Computed values

| crystal | system | theory | remark | result |
|---|---|---|---|---|
| low-density amorphous InGaZnO4 (5.53 g/cm³) | In atom (bonded to 5 O; to 6 O without the defect; 2.57 Å from the defect) at an O vacancy holding two H (charge +2; as one H on metal and a hydroxyl; the missing O was bonded to 4 In; nearest metals In at 2.3 Å, In at 2.3 Å, In at 2.3 Å, In at 2.6 Å and Ga at 3.6 Å) | HSE06 on r²SCAN geometries | such values missed their lab check, which had only other elements; a learned potential made the glass | quadrupole coupling C_Q of ¹¹⁵In 352 MHz |
| amorphous In-Ga-Zn oxide (In:Ga:Zn = 5:1:6) | In atom (bonded to 6 O at 2.12 to 2.29 Å), defect-free, quenched sample 4 | DFT (r2SCAN) | such values missed their lab check, which had only other elements; a learned potential made the glass; the sign means little, as η is near 1 | quadrupole coupling C_Q of ¹¹⁵In 101 MHz; field-gradient asymmetry η 0.93 |
| amorphous In-Ga-Zn oxide (In:Ga:Zn = 2:1:3) | In atom (bonded to 5 O; 3.90 Å from the defect) at an O vacancy holding one H (charge +1; as H on metal; the missing O was bonded to 1 In, 2 Ga and 1 Zn; nearest metals Ga at 1.8 Å, Zn at 2.0 Å, Ga at 2.3 Å, In at 2.6 Å and In at 3.3 Å) | HSE06 on r²SCAN geometries | such values missed their lab check, which had only other elements; a learned potential made the glass | quadrupole coupling C_Q of ¹¹⁵In 297 MHz |
| a-In–Ga–Zn–O with cation ratio In:Ga:Zn = 4:1:1 | In atom (bonded to 6 O; 3.13 Å from the defect) at interstitial H (charge +1; as a hydroxyl; nearest metals In at 2.7 Å, In at 2.7 Å, In at 2.8 Å, In at 3.0 Å and In at 3.1 Å) | LAK on r²SCAN geometries | such values missed their lab check, which had only other elements; a learned potential made the glass; the structure isn't a minimum in HSE06; includes a lasting rearrangement of the glass | quadrupole coupling C_Q of ¹¹⁵In 170 MHz |
| a-In–Ga–Zn–O with cation ratio In:Ga:Zn = 1:3:2 | In atom (bonded to 6 O; 2.82 Å from the defect) at an O vacancy holding two H (charge +2; as one H on metal and a hydroxyl; the missing O was bonded to 1 In, 1 Ga and 2 Zn; nearest metals Ga at 1.7 Å, Zn at 2.1 Å, Zn at 2.3 Å, In at 2.8 Å and Ga at 3.5 Å) | LAK on r²SCAN geometries | such values missed their lab check, which had only other elements; a learned potential made the glass | quadrupole coupling C_Q of ¹¹⁵In 373 MHz |
| amorphous In-Ga-Zn oxide (In:Ga:Zn = 5:1:3) | In atom (bonded to 6 O; 3.58 Å from the defect) at an O vacancy (charge 0; the missing O was bonded to 2 In, 1 Ga and 1 Zn; nearest metals Ga at 1.7 Å, Zn at 1.7 Å, In at 2.5 Å, In at 3.0 Å and Ga at 3.5 Å) | DFT (r2SCAN) | such values missed their lab check, which had only other elements; a learned potential made the glass | quadrupole coupling C_Q of ¹¹⁵In -279 MHz; field-gradient asymmetry η 0.42 |
| amorphous In-Zn oxide (In:Zn = 1:1) | In atom (bonded to 6 O; 3.94 Å from the defect) at interstitial H (charge +1; as a hydroxyl; nearest metals Zn at 2.4 Å, In at 2.5 Å, Zn at 2.6 Å, In at 2.6 Å and In at 2.7 Å) | LAK on r²SCAN geometries | such values missed their lab check, which had only other elements; a learned potential made the glass | quadrupole coupling C_Q of ¹¹⁵In 146 MHz |
| non-crystalline In-Zn oxide of metal composition In:Zn = 1:3 | In atom (bonded to 6 O at 2.10 to 2.57 Å), quenched, defect-free, sample ID 1 | HSE06 on r²SCAN geometries | such values missed their lab check, which had only other elements; a learned potential made the glass | quadrupole coupling C_Q of ¹¹⁵In 256 MHz |
| a-In–Ga–Zn–O with cation ratio In:Ga:Zn = 2:1:1 | In atom (bonded to 5 O; to 6 O without the defect; 2.59 Å from the defect) at interstitial H (charge -1; as a hydroxyl; nearest metals In at 2.5 Å, Zn at 2.6 Å, Ga at 2.6 Å, In at 2.6 Å and In at 3.0 Å) | DFT (r2SCAN) | such values missed their lab check, which had only other elements; a learned potential made the glass; it may ionize in a larger cell; metals trap two of the electrons, and in HSE06 such forms are almost never as stable as charge +1; includes a lasting rearrangement of the glass | quadrupole coupling C_Q of ¹¹⁵In -161 MHz; field-gradient asymmetry η 0.37 |
| a-In–Ga–Zn–O with cation ratio In:Ga:Zn = 2:2:1 | In atom (bonded to 6 O at 2.11 to 2.40 Å), quenched, defect-free, sample ID 3 | LAK on r²SCAN geometries | such values missed their lab check, which had only other elements; a learned potential made the glass | quadrupole coupling C_Q of ¹¹⁵In -236 MHz |
| a-In–Ga–Zn–O with cation ratio In:Ga:Zn = 1:1:4 | In atom (with a share of the trapped electrons; neighbours O at 2.17, 2.17 and 2.43 Å; nearest metal Zn at 2.70 Å; 1.08 Å from the defect) at an O vacancy (charge 0; the missing O was bonded to 1 In, 1 Ga and 1 Zn; nearest metals In at 1.1 Å, Zn at 1.8 Å, Ga at 2.9 Å, Zn at 3.1 Å and Zn at 3.3 Å) | LAK on r²SCAN geometries | such values missed their lab check, which had only other elements; a learned potential made the glass | quadrupole coupling C_Q of ¹¹⁵In -378 MHz; field-gradient asymmetry η 0.85 |
| a-In–Ga–Zn–O with cation ratio In:Ga:Zn = 10:1:1 | In atom (bonded to 5 O at 2.03 to 2.29 Å), quenched, defect-free, sample ID 2 | DFT (r2SCAN) | such values missed their lab check, which had only other elements; a learned potential made the glass | quadrupole coupling C_Q of ¹¹⁵In 228 MHz; field-gradient asymmetry η 0.86 |